Calculated properties

DFT-LDA run on CdZn5Se6 in R3 (remark: doubtful: it includes the strain energy of another functional's geometry) finished: E_form = -0.6 eV atom⁻¹
mBEEF run on Ag2InGaO4 in P2/c, 2 + 2 superlattice (remark: doubtful: it includes the strain energy of another functional's geometry) finished: E_form = -1.3 eV atom⁻¹
r2SCAN meta-GGA run on monoclinic Bi2NbTaTi2 in P21/m, periodic 2/2 multilayer finished: E_form = 0.0 eV atom⁻¹
WC run on tetragonal InMn3Cr2 in P4/mmm (remark: doubtful: it includes the strain energy of another functional's geometry) finished: E_form = 0.1 eV atom⁻¹
r2SCAN meta-GGA run on monoclinic Ni3NbTa in P21/m, periodic 2/2 multilayer finished: E_form = -0.2 eV atom⁻¹
r2SCAN meta-GGA run on triclinic MgAgCaSr in P-1, periodic 2/2 multilayer finished: E_form = -0.1 eV atom⁻¹
optB88-vdW run on MgAu2Al in P63/mmc (remark: doubtful: it includes the strain energy of another functional's geometry) finished: E_form = -0.5 eV atom⁻¹
r2SCAN meta-GGA run on ScCu2 in Imma finished: E_form = -0.2 eV atom⁻¹
PET-OMat-S (machine-learned potential) run on Ir2NiPtCu6 in Pm finished: E_form = 0.0 eV atom⁻¹
r2SCAN meta-GGA run on tetragonal AuHfGeSi in P4/nmm finished: E_form = -0.3 eV atom⁻¹
GGA-PBEsol run on hexagonal PtTe in P63/mmc finished: E_form = -0.2 eV atom⁻¹
r2SCAN meta-GGA run on rhombohedral Sc4Te2SeS in R3m, periodic 1/1 multilayer finished: E_form = -1.6 eV atom⁻¹
rVV10 run on InSb2Se, atomically thin sheet finished: E_form = 0.0 eV atom⁻¹
r²SCAN+SOC run on Ag2In in Cmcm (remark: doubtful: it includes the strain energy of another functional's geometry) finished: E_form = 0.0 eV atom⁻¹
MACE-MPA-0 (machine-learned potential) run on rhombohedral In2Ag3Cu3 in R-3m, periodic 2/2 multilayer finished: E_form = 0.0 eV atom⁻¹
GGA-PBEsol run on TiZnGa in P63/mmc finished: E_form = -0.4 eV atom⁻¹